DFT results

formula, symmetry, case, theory, result, expt.
K2PtC2, #164, -, DFT-PBE, theoretical density 4.02 g/cm^3; ΔE vs. competing phases -32 meV per atom; atomization energy per atom 4.70 eV/atom, -
PaCI, #129, -, r2SCAN+rVV10, theoretical density 8.31 g/cm^3; ΔE vs. competing phases -177 meV per atom; atomization energy per atom 6.28 eV/atom, -
Fe3Ir, R-3m, -, DFT-r2SCAN, theoretical density 11.65 g/cm^3; atomization energy per atom 5.39 eV/atom; total DOS at the Fermi energy 0.39 per eV per atom, -
Au2O, Fd-3m, no spin, DFT-PBE, theoretical density 6.51 g/cm^3; atomization energy per atom 2.84 eV/atom, -
Ta8CoTe, #59, -, r2SCAN+rVV10, theoretical density 14.72 g/cm^3; ΔE vs. competing phases 170 meV per atom; atomization energy per atom 7.38 eV/atom; total DOS at the Fermi energy 0.77 per eV per atom, -
TiAl3-type Pd3Tl, #139, -, DFT-r2SCAN, theoretical density 13.16 g/cm^3; atomization energy per atom 3.84 eV/atom; total DOS at the Fermi energy 0.33 per eV per atom, -
LiUNbO6, P21/c, -, DFT-r2SCAN, theoretical density 5.89 g/cm^3; ΔE vs. competing phases -14 meV per atom; atomization energy per atom 6.40 eV/atom, -
C3HS2Cl3, #2, -, r2SCAN+D4, theoretical density 2.01 g/cm^3; ΔE vs. competing phases 178 meV per atom, -
CsAlMo2O8, #164, -, DFT-PBE, theoretical density 3.45 g/cm^3; ΔE vs. competing phases -34 meV per atom; atomization energy per atom 5.78 eV/atom, -
Li2SrSiO4, #121, -, DFT-r2SCAN, theoretical density 3.62 g/cm^3; atomization energy per atom 5.51 eV/atom, -
KNbO2S, #99, -, r2SCAN+rVV10, theoretical density 3.60 g/cm^3; atomization energy per atom 5.53 eV/atom, -
U2N2Te, #139, -, DFT-PBE, theoretical density 10.99 g/cm^3; ΔE vs. competing phases -83 meV per atom; atomization energy per atom 6.42 eV/atom; total DOS at the Fermi energy 1.17 per eV per atom, "density 10.64 g/cm³ ((Na0.25Bi0.75)2O2Cl type, X-ray density)"